First-principles data

crystal & case & functional & remark & segregation energy at the most stable site, relative to the most stable site in bulk Cu (negative = bound) [eV] \\
\hline
Mg at the Σ5 (001) twist grain boundary in fcc Cu & 1.56 solute atoms per nm² & r²SCAN & this method missed its lab check & -0.47 \\